{"compound": "dangling bond on an In atom bonded to two As and one O, close to the interface of In-terminated InAs(001) with Al2O3", "system": "in InAs, 0.5 Å from the lower cation-terminated InAs(001)/Al2O3 interface (no. 2)", "method": "HSE06", "remark": "one site in one model; one charge is only metastable; a charge may be bound only by the small cell; this method failed its lab check on Si and SiC; includes rebonding", "vertical level above valence band of InAs (charge -1 to 0) [eV]": 0.92, "relaxation energy after the vertical transition (charge -1 to 0) [eV]": 0.39, "mass-weighted displacement ΔQ between the charge states (0/-1) [amu^½ Å]": 6.1}